formula  space group  system  functional  remark  result
gas-phase ion-pair formation e⁻ + P(OH)(OiPr)2 → P(OiPr)2⁺ + OH⁻ + e⁻  -  -  r2SCAN-D4//ωB97X-D3(BJ)  not checked against measurements  0 K thermochemical threshold energy 8.73 eV
pristine Cu(111) surface  -  reaction NH3 → NH2* + H* (dissociative adsorption), periodic surface cell, 0.88 nm²  transition-state theory on r2SCAN+rVV10  this method missed its lab check on barriers  log10 of the gas-surface reaction rate in s⁻¹ per free site at a reactant gas pressure of 1 Torr and 200 °C -4.3; log10 of the gas-surface reaction rate in s⁻¹ per free site at a reactant gas pressure of 1 Torr and 300 °C -3.0; log10 of the gas-surface reaction rate in s⁻¹ per free site at a reactant gas pressure of 1 Torr and 400 °C -2.1; log10 of the rate coefficient in s⁻¹ for crossing the barrier out of the adsorbed state at 100 °C -6.3; log10 of the rate coefficient in s⁻¹ for crossing the barrier out of the adsorbed state at 200 °C -2.4; log10 of the rate coefficient in s⁻¹ for crossing the barrier out of the adsorbed state at 300 °C 0.2
amorphous In-Zn-O with In:Zn = 1:3  -  Zn atom (with a share of the trapped electrons; neighbours O at 1.95, 2.02 and 2.12 Å; nearest metal Zn at 2.48 Å; 1.62 Å from the defect) at an O vacancy (charge 0; the missing O was bonded to 4 Zn; nearest metals Zn at 1.6 Å, Zn at 1.8 Å, Zn at 1.9 Å, Zn at 2.1 Å and Zn at 3.5 Å)  r²SCAN  not checked against measurements; a learned potential made the glass; with the core hole its sign may differ  Zn 1s binding energy shift in the initial-state approximation, relative to the Zn mean in the pristine film 0.80 eV; Zn 1s BE shift (initial state only, same atom, defective minus pristine) 1.11 eV
Ga dangling bond back-bonded to three As atoms near the HfO2/GaAs(110) interface  -  1.0 Å into the GaAs from interface 1, the upper (110) face of GaAs against HfO2, total charge +1, reaction: Ga-H → bare Ga + H in a nearby bond  r²SCAN  one path at one site in one model; the bonds that change differ from those named; not checked against measurements  activation energy for the reverse reaction, Ea,r 0.25 eV
the aqueous cleavage of the Si-N bond of Si(NH2)F2-NHSiH3 (a cluster model of silicon nitride) by HF with HCl  -  3 further explicit waters, etchant at 1 mol/L, its parts already together, associative path  DLPNO-CCSD(T)/CBS//B3LYP-D4 plus ωB97M-V/SMD solvation  this method missed its lab check; in ωB97M-V/SMD it lies below a neighboring minimum, so is no barrier from that side  G(TS3, Si-O forming) − G(separated reactants) at 25 °C -60.0 kJ/mol
hydroxylated monoclinic HfO2(-111) surface (2.3 terminal OH/nm², 2.3 bridging OH/nm²)  -  Cl atom (in C2H6ClSi; bonded to Si, and to Hf of the surface) of reacted SiMe2Cl2 (split into C2H6ClSi (on Hf and O) and Cl (on Hf)), θ = 0.76 nm⁻²  HSE06 ΔSCF on r2SCAN+rVV10 geometries  not checked against measurements; other products may be lower  core-level Cl 2p3/2 binding-energy shift (relative to Cl bonded to Si in gaseous SiMe2Cl2) -1.02 eV
hexagonal niobium disilicide (NbSi2)  P6222, no. 180  Nb-site Mo (MoNb), rich limits from the elemental reference phases or the onset of spontaneous vacancy formation, neglecting secondary compound phases  optB86b-vdW on r2SCAN geometries  not checked against measurements  defect formation energy of dissolved Mo, Nb-rich chemical potentials, bulk Mo reference 0.40 eV; defect formation energy of dissolved Mo, Si-rich chemical potentials, bulk Mo reference -1.20 eV
Q³ α-cristobalite SiO2(101) surface (4.9 SiOH nm⁻²)  -  band of the Si-O stretch of OH bonded to Si (mixed with the bend of OH bonded to Si; motion of the slab's own bonds; 6 modes per cell) at the reacting site after the step Hf-O-H* + TiCl4 → Hf-O-TiCl3* + HCl (earlier: HfCl4 binds at O-H and loses Cl as HCl, then H2O replaces the grafted group's Cl with OH, releasing HCl (three times)), supercell cross-section 1.6 nm²  r2SCAN+rVV10  not checked against measurements; the product may have lower forms  IR intensity per cell with the field normal to the surface 190 km/mol
gaseous TaF5(NMe3)  -  name: pentafluoro(trimethylamine)tantalum  binary-encounter-Bethe (BEB) theory on G0W0 levels//ωB97X-D3(BJ)  not checked against measurements  Maxwell-averaged electron ionisation rate coefficient ⟨σv⟩ at Te = 2 eV 9.8e-17 m³/s; Maxwell-averaged electron ionisation rate coefficient ⟨σv⟩ at Te = 3 eV 1.4e-15 m³/s; Maxwell-averaged electron ionisation rate coefficient ⟨σv⟩ at Te = 5 eV 1.4e-14 m³/s; Maxwell-averaged electron ionisation rate coefficient ⟨σv⟩ at Te = 10 eV 9.8e-14 m³/s
diamond cubic silicon  Fd-3m, no. 227  Li-Au pair (Li(i)–Au(Si)), charge 0, spin 1, about C3v symmetry, nucleus: Si with 3 Si at 2.35 to 2.36 Å, 1 Au at 2.45 Å and 1 Li at 2.70 Å, 2.45 Å from the atom with the most spin, mean of 3 alike  PBEsol on HSE06 geometries  the ground state is unsure; the isotropic part lacks core polarization  ²⁹Si isotropic hf coupling (Axx + Ayy + Azz)/3 -38.5 MHz; silicon-29 dipolar hyperfine coupling constant (A∥ − A_iso)/2 -11.1 MHz
a-Na2Si2O5  -  reaction Na-O + NH3 → Na-NH2 + H-O of one molecule with one Na-O bond, at one typical 2.28 Å bond of the attacked NaO5 unit, leaving-group O attached to 1 Si and 3 Na, its other bonds at 86°, 99° and 134° to this one  rev-vdW-DF2 on r2SCAN+rVV10 geometries  the same calculation in r2SCAN+rVV10 missed its lab check on reaction energies; a learned potential made the glass; other bonds change too; the search is unsure in glasses with a metal; includes a lasting rearrangement of the glass  net reaction energy E_rxn (reference: molecule in vacuum and empty glass matrix, negative values favorable) 1.71 eV
amorphous Ga-Zn-O with Ga:Zn = 5:1  -  O atom (neighbours Ga at 1.81 Å (which has 4 O), Ga at 1.93 Å (5 O), Zn at 1.97 Å (4 O); 2.85 Å from the defect) at an O vacancy (charge +2; the missing O was bonded to 2 Ga and 1 Zn; nearest metals Ga at 1.6 Å, Ga at 2.4 Å, Zn at 2.8 Å, Ga at 3.4 Å and Ga at 3.6 Å)  HSE06 ΔSCF on r2SCAN geometries  not checked against measurements; a learned potential made the glass; without the cell's charged background, about 0.2 eV higher per unit of positive charge  O 1s core-level binding energy shift relative to the O average in the defect-free film -0.04 eV
the reaction CH2CHCH2* → CH2CHCH* + H* on Ni-terminated δ-Ni2Si(100) (axes b < a < c) precovered with 5.7 SiCl per nm²  -  1.05 nm² cell  harmonic transition-state theory on rev-vdW-DF2  this method missed its lab check on clean surfaces' barriers; the layer rearranges into a higher form than its reference, and a lower one may exist  log10(k1/s⁻¹), forward step, T = 200 °C -0.3; log10(k1/s⁻¹), forward step, T = 300 °C 2.1; log10(k1/s⁻¹), forward step, T = 400 °C 3.7; log10 kb (s⁻¹ per site, unit coverages) at 300 °C 5.5
reaction Ir(EtCp)(chd)* + O* → Ir(EtCp)* + cyclo[CH(O)CHCH2CH2CHCH]* on Ir(111) precovered with 5.0 O per nm²  -  1.61 nm² cell, chd: 1,3-cyclohexadiene  rev-vdW-DF2  this method missed its lab check on clean surfaces' barriers; an adsorbed state may be short-lived; the barrier may be too high, as the path starts above the reactants' lowest state; a lower path, on which other bonds change too, may exist; the barrier may be too low, as DFT didn't follow the whole path; the path may rise further; only an estimate, as no saddle converged  barrier height from the separately adsorbed reactants 2.47 eV
OH-terminated amorphous InGaZnO4 (6.9 OH nm⁻²)  -  band of the skeletal bend at C bonded to three C and N (mixed with the rock of CH3 bonded to C; the 2nd highest in wavenumber of 3 such; one mode per cell) at the reacting site before the step O-SiH2(NHtBu)* + H2O → O-SiH2(OH)* + tBuNH2 (earlier: SiH2(NHtBu)2 binds at O-H and loses NHtBu as tBuNH2), supercell cross-section 1.2 nm²  GGA-PBEsol  not checked against measurements; one small patch, and a learned potential made the glass; rough, from few k-points  infrared intensity per cell, sum of the two in-plane polarizations 5.8 km/mol
the reaction ZrBr4* + H* → ZrBr3* + HBr* on Si-terminated ZrSi2(021) (axes c < a < b)  -  -  r2SCAN+rVV10//rev-vdW-DF2  the same calculation in rev-vdW-DF2 missed its lab check; the path's real top is probably higher; only an estimate, as no saddle converged  barrier height from the separately adsorbed reactants 2.22 eV